Within a collision-limit estimate on ωB97M(2)//PBE0-D3(BJ), the gas-phase reaction SnMe3Ph → SnMe3 + Ph (remark: not checked against measurements) is found to have an upper limit of log10 k∞ (k∞ in s⁻¹) at 200 °C of -18.9, an upper limit of log10 k∞ (k∞ in s⁻¹) at 300 °C of -12.3 and an upper limit of log10 k∞ (k∞ in s⁻¹) at 400 °C of -7.7.
Within HISS, an O vacancy in amorphous In-Ga-Zn oxide (In:Ga:Zn = 1:4:1) (174-atom sample no. 5, Fermi level at the conduction band minimum, against ½O2) (remark: a learned potential made the glass; not checked against measurements) is found to have a min. E_f over sites (charge state +2) of 3.53 eV and a min. E_f over sites (charge state 0) of 2.45 eV.
Within HSE06, V_O with 2 N substituting for 2 adjacent O, near the amorphous Al2O3/amorphous InGaZnO4 interface (a-Al2O3 side of interface 2, d = 0.4 Å) (remark: one site in one model; the defect moves or rebonds away from this site) is found to have a net magnetic moment (spin only) in charge state +2 of 0.00 μB.
A Cl atom (in Cl4Ta; bonded to Ta; accepting an H bond from O; one of 4 alike) of the adsorbed product of the step O-H* + TaCl5 → O-TaCl4* + HCl on hydroxylated α-Al2O3 (0001) facet with bridge-bonded OH at a surface concentration of 15.3/nm² (surface coverage 0.73 nm⁻²) was studied in r2SCAN on r2SCAN+rVV10 geometries (remark: the product may have lower forms), where its ground-state Bader charge of Cl equals -0.58 e, its Bader charge of Cl with the core hole (hole charge included) equals 0.07 e, its adsorbate's uptake of Bader electrons in response to core ionisation (overstates the charge transfer) equals 0.21 and its spread of the Cl 2p3/2 initial-state shifts across like atoms (highest minus lowest) equals 0.41 eV.